A neutral Fe antisite on the Al site (14-fold site) in Al8Fe4Th (C2/m) (26-atom cell, from the pure elements) was studied in MACE-MPA-0 (machine-learned potential), where its defect formation enthalpy ΔHf equals 0.86 eV.
Within DFT-r2SCAN, a neutral vacant Ti site (site 1 of 2) in PbHgTi4C2 (P-6m2) (32-atom cell, from the pure elements) is found to have a defect formation enthalpy ΔHf of 3.83 eV.
A neutral Al antisite on the Ga site in AlGaInAs3 (Imm2) (30-atom cell, from the pure elements) was studied in SevenNet-0 (machine-learned potential), where its defect formation enthalpy ΔHf equals -0.32 eV.
A neutral Pd antisite on the Ir site in PdIrGe (P4/nmm) (24-atom cell, from the pure elements) was studied in DFT-r2SCAN (remark: doubtful: it includes the strain energy of another functional's geometry), where its defect formation enthalpy ΔHf equals -0.77 eV.
A neutral vacant Hf site (next to 2 C and 4 N) in Hf5CN4 (I4/m) (30-atom cell, from the pure elements) was studied in SevenNet-0 (machine-learned potential), where its defect formation enthalpy ΔHf equals 3.00 eV.
A neutral Ga self-interstitial in Sc5GaN6 (Pm) (24-atom cell, from the pure elements) was studied in DFT (LDA) (remark: doubtful: it includes the strain energy of another functional's geometry), where its defect formation enthalpy ΔHf equals 3.59 eV.
Within MACE-MPA-0 (machine-learned potential), neutral O at an interstitial site in δ′-dititanium nitride (I41/amd) (30-atom cell, Ti-rich) is found to have a defect formation enthalpy ΔHf of -4.75 eV.
A neutral Ga self-interstitial in ordered Ga0.75Al0.25As (Amm2) (32-atom cell, from the pure elements) was studied in DFT-PBEsol (remark: doubtful), where its defect formation enthalpy ΔHf equals 2.98 eV.